DFT results

Calculations on strontium palladium antimonide (SrPdSb) (P-6m2) (under uniaxial strain of +2% in the [1-100] direction) with PET-OMAD-S (machine-learned potential) yield a wavenumber of the lowest-lying optical phonon at the Brillouin zone centre (negative if imaginary) of 74.06 cm⁻¹.